Simulation summary

PBE gives an indium dopant on a niobium site in hexagonal TaNbSe<sub>2</sub>Te<sub>2</sub> (#187) (doped with 11.1% indium) a DOS near E<sub>F</sub> (about ±0.4 eV) of 0.627 states/eV per atom.
PBE gives an iron dopant on a cobalt site in monoclinic MnCoSb<sub>4</sub> (#10) (1/4 substitution) a DOS near E<sub>F</sub> (about ±0.4 eV) of 0.553 states/eV per atom, a DOS spin polarization near E<sub>F</sub> of -39.59 %, a net spin magnetic moment per cell of 9.152 μ_B and a largest local spin magnetic moment μ<sub>spin</sub> of 2.372 μ_B.
optB88-vdW predicts that a molybdenum dopant on an aluminum site in CsCl-type cobalt monoaluminide (1/16 substitution) has a DOS near E<sub>F</sub> (about ±0.4 eV) of 0.668 states/eV per atom, a DOS spin polarization near E<sub>F</sub> of 8.17 %, a net spin magnetic moment per cell of 1.832 μ_B and a largest local spin magnetic moment μ<sub>spin</sub> of 0.124 μ_B.
PBEsol gives tetragonal ScBS<sub>3</sub> (#119) (remark: doubtful) a DOS near E<sub>F</sub> (about ±0.4 eV) of 0.176 states/eV per atom.
r2SCAN gives Ru2Ir5Co5 (P3m1) a DOS near E<sub>F</sub> (about ±0.4 eV) of 0.984 states/eV per atom, a DOS spin polarization near E<sub>F</sub> of -6.97 % and a largest local spin magnetic moment μ<sub>spin</sub> of 2.087 μ_B.
r2SCAN+D3(BJ)-ATM+SOC gives monoclinic Ta<sub>3</sub>V<sub>3</sub>B<sub>4</sub> (#10) a DOS near E<sub>F</sub> (about ±0.4 eV) of 0.342 states/eV per atom.
PBEsol gives a phosphorus dopant on a sulfur site in pyrite-type nickel disulphide (#205) (1/16 substitution) a DOS near E<sub>F</sub> (about ±0.4 eV) of 0.686 states/eV per atom.
PBE predicts that an oxygen dopant on a nitrogen site in hexagonal TaMoN<sub>2</sub> (#194) (1/16 substitution) has a DOS near E<sub>F</sub> (about ±0.4 eV) of 0.275 states/eV per atom.
PBE gives a neutral aluminum self-interstitial in trigonal PdNiAl<sub>3</sub> (#156) (30-atom simulation cell) a DOS near E<sub>F</sub> (about ±0.4 eV) of 0.229 states/eV per atom.
PBEsol predicts that TaNb2WRu2 (P4mm) has a DOS near E<sub>F</sub> (about ±0.4 eV) of 0.867 states/eV per atom.
PBE gives Ta2NbN3 (P-62c) a DOS near E<sub>F</sub> (about ±0.4 eV) of 0.117 states/eV per atom, a shear modulus (VRH average) of 178.8 GPa, a Hill Young's modulus E<sub>H</sub> of 447.1 GPa, a second-order elastic constant C<sub>11</sub> of 516.2 GPa, a second-order elastic constant C<sub>12</sub> of 208.0 GPa and a second-order elastic constant C<sub>13</sub> of 150.1 GPa.
WC predicts that orthorhombic HfWTi<sub>2</sub>O<sub>8</sub> (#25) has a DOS near E<sub>F</sub> (about ±0.4 eV) of 0.137 states/eV per atom.
PBEsol gives rhombohedral Si<sub>3</sub>C (#160) a DOS near E<sub>F</sub> (about ±0.4 eV) of 0.229 states/eV per atom.
LDA gives tetragonal HfZrN<sub>2</sub> (#123) a DOS near E<sub>F</sub> (about ±0.4 eV) of 0.312 states/eV per atom.
LDA (VWN) gives orthorhombic La<sub>2</sub>YS<sub>3</sub> (#71) a DOS near E<sub>F</sub> (about ±0.4 eV) of 0.539 states/eV per atom.
r2SCAN gives PtNiCuAl3 (R3m) a DOS near E<sub>F</sub> (about ±0.4 eV) of 0.471 states/eV per atom.